{"compound": "ZrReB4", "space_group": "P-6m2", "system": "on the lattice of NbReB4", "method": "DFT (LDA)", "mean distance to the nearest neighbour [Å]": 1.910, "mean distance from the Zr site to its 10 nearest neighbours [Å]": 2.423}
{"compound": "WGePbO6", "space_group": "P2", "system": "at 1 GPa", "method": "DFT (PBEsol)", "lattice constant a [Å]": 5.896, "lattice constant b [Å]": 4.968, "lattice constant c [Å]": 5.896, "density [g/cm³]": 5.576, "mean distance to the nearest neighbour [Å]": 1.795, "shortest distance from O to its first shell of neighbours [Å]": 1.691}
{"compound": "RhCu3", "space_group": "Cmmm", "system": "-0.75% biaxial strain in the (001) plane", "method": "DFT (PBEsol)", "lattice constant a [Å]": 5.168, "lattice constant b [Å]": 7.087, "lattice constant c [Å]": 2.611, "density [g/cm³]": 10.19, "mean distance to the nearest neighbour [Å]": 2.552, "shortest distance from Rh to its first shell of neighbours [Å]": 2.552}
{"compound": "In4Al2N3P3", "space_group": "Cm", "system": "+2.25% shear strain between [010] and [100]", "method": "DFT (PBE)", "density of states within about 0.4 eV of the Fermi level [states/eV per atom]": 0.107, "energy relative to the unstrained cell [meV/atom]": 1.036, "shear stress [GPa]": 0.761}
{"compound": "Ti3In", "space_group": "P63/mmc", "system": "on the lattice of Ti3Al", "method": "WC", "remark": "doubtful", "density of states within about 0.2 eV of the Fermi level [states/eV per atom]": 0.754}
{"compound": "Fe2PtPd", "space_group": "P4/mmm", "system": "-3% biaxial strain in the (100) plane", "method": "DFT (r2SCAN)", "net magnetic moment [μB per atom]": 1.74}
{"compound": "Au3Ag2", "space_group": "P-3m1", "method": "DFT (PBEsol)", "density of states within about 0.2 eV of the Fermi level [states/eV per atom]": 0.283}
{"compound": "LiBiNF", "space_group": "R3m", "method": "PET-MAD-S 1.6+D3(BJ) (machine-learned potential)", "lowest optical phonon at the zone centre (negative if imaginary) [cm⁻¹]": 63.93}